Crystal  Symmetry  Case  Theory  Result
monoclinic Hg2Zn2SeTe3  Pm  (001)-plane biaxial strain: +2%  GGA-PBE  d_max from Zn to its first coordination shell 2.766 angstrom; strain perpendicular to the (001) plane -1.316 %
monoclinic Mo2Re2ZnAl  Cm  (100)-plane biaxial strain: +1.2%  GGA-PBEsol  d_max from Zn to its first coordination shell 3.206 angstrom; strain perpendicular to the (100) plane -1.399 %